Simulation summary

rev-vdW-DF2//r2SCAN+rVV10 gives the etch step (*Ge)2(*GeH)Ge(NH2) + HCl(g) → (*Ge)2GeCl(NH2) + *GeH2 (HCl breaking the Ge-Ge dimer bond) on Ge(100)-(2×1), with one H on each dimer atom (1.28 nm² cell) (remark: not checked against measurements) a reaction energy (from the separated reactants to the product) of -0.63 eV.
r2SCAN+rVV10 gives the reaction Si-O + H2 → Si-H + H-O of one molecule with one Si-O bond in compacted SiO₂ glass (at one 1.65 Å bond picked for a low transition state, with the attacked Si bonded to 4 O, and the leaving O to 2 Si at an angle of 123° to the bond) (remark: this method missed its lab check on reaction energies; the glass is a bond-switching model) a reaction energy (from the free gas and the empty glass, negative if favourable) of 0.29 eV.
r2SCAN+rVV10//rev-vdW-DF2 predicts that the reaction Al(CH3CH(CH2)CH3)3Cl* + NiCl* → Al(CH3CH(CH2)CH3)2Cl* + Ni(CH3CH(CH2)CH3)Cl* on Al-terminated NiAl(100) (remark: this method puts whole depositions too far uphill) has a reaction energy (each species adsorbed separately) of -0.96 eV.
HSE06-D3(BJ)//r2SCAN+rVV10 predicts that the reaction O-InMe2* + OH → O-InMe(OH)* + Me (ligand's substitution by a radical; following O-H* + InMe3 → O-InMe2* + CH4; the grafted In is bonded to one O and one OH of the surface) on hydroxylated bixbyite In2O3(111), with 3.4 bridging OH per nm² (1.78 nm² cell) (remark: not checked against measurements) has a reaction energy (from the separated reactants to the separated products, at the best site found) of -1.37 eV and a reaction energy (from the separated reactants to the adsorbed products, before desorption) of -1.17 eV.
optB88-vdW//rev-vdW-DF2 predicts that the reaction Cu(CH3)* + H* → Cu* + CH4* on Al/Cu-terminated η2-CuAl(001) (axes b < c < a) (remark: this method puts whole depositions too far uphill) has a reaction energy (each species adsorbed separately) of 0.19 eV.
RPBE//rev-vdW-DF2 predicts that the surface reaction H₂O_ads → OH_ads + H_ads on Ru(101̄5) with 5.9 × 10¹⁴ cm⁻² of preadsorbed C₂H₅ (1.35 nm² cell) (remark: not checked against measurements; the layer rearranges into a lower form than its reference; the layer has a lower arrangement that the search missed; the search may have missed a lower arrangement of the layer) has a reaction energy (each species adsorbed separately) of -0.40 eV.
rev-vdW-DF2//r2SCAN+rVV10 gives the etch step (*N)2HfF2 + HF(g) + H2O(g) → (*N)HfF3 + *NH + H2O(g) (HF breaking the Hf-N back bond, with H2O as the proton's relay; once the site has reacted with 1 HF; Hf in place of the reacting Si atom; the site also has a dative bond to *NH; the site also has a dative bond to *NH2) on β-Si₃N₄(0001) surface with 6.0 NH₂ groups and 6.0 NH groups per nm² (1.50 nm² cell) (remark: not checked against measurements; other bonds change too) a reaction energy (from the separated reactants to the separated products, at the best site found) of -1.38 eV.
optB88-vdW//rev-vdW-DF2 predicts that the surface reaction CH₃* → CH₂* + H* on aluminum-terminated D023-ZrAl₃(110) (remark: not checked against measurements) has a reaction energy (each species adsorbed separately) of -0.19 eV.
r2SCAN+rVV10 predicts that the reaction O-H* + SiMeCl3 → O-SiMeCl2* + HCl (first ligand exchange) on hydroxylated m-HfO₂(1̄11) (2.3 terminal OH nm⁻², 2.3 bridging OH nm⁻²) (1.31 nm² cell) (remark: not checked against measurements) has a reaction energy (from the separated reactants to the separated products) of -0.93 eV, a reaction energy (from the separated reactants to the separated products, at the best site found) of -1.11 eV, a reaction energy (from the separated reactants to the adsorbed products, before desorption) of -1.58 eV and a desorption energy of the gaseous product of 0.64 eV.
rev-vdW-DF2 gives the elementary step SiHOC(CH₃)(CHC(CH₃)(O))* → SiOC(CH₃)(CHC(CH₃)(O))* + H* over the Rh(100) slab (remark: not checked against measurements) a reaction energy (each species adsorbed separately) of -0.41 eV.
rev-vdW-DF2 predicts that the reaction IrCl(CO)* → IrCl* + CO* on the Al/Ir termination of IrAl(110) precovered by I at 4.9 per nm² (1.02 nm² cell) (remark: this method puts whole depositions too far uphill) has a reaction energy (each species adsorbed separately) of -0.26 eV.
RPBE//rev-vdW-DF2 predicts that W(C₂H₅)F* → WF* + C₂H₅* on W(110) (remark: this method puts whole depositions too far uphill) has a reaction energy (each species adsorbed separately) of 0.03 eV.